Calculated properties

Crystal  Symmetry  Case  Functional  Remark  Maximum local spin moment [Bohr magnetons]
cesium manganese hydride (Cs2MnH6)  No. 225  -  HSE06  -  3.261
spinel CdCr2Se4  Fd-3m  -  PBE+U  -  3.232
magnesium cadmium chromium selenide (MgCdCr4Se8)  No. 216  -  mBJ  -  2.862
hafnium vanadium selenide (HfVSe4)  No. 14  (0 0 1) surface plane, 11.9 Å thin film  HSE06  -  1.733
potassium rhodium fluoride (K2RhF6)  -  film, in (10-10) orientation,, thickness ~10 Å, Na replacing the outermost K atoms  r2SCAN  doubtful: the run may have ended in a false, metastable or unconverged electronic or spin state  0.541
chromium fluoride (CrF2)  No. 14  (0 1 0) surface plane, 4.6 Å thin film  PBEsol  -  3.010
Mn2PAsS6  Cm  -  LDA  -  3.340
pyrite-type CdS2  No. 205  Cl(S) defect, x_Cl = 6.25%  PBE  -  0.649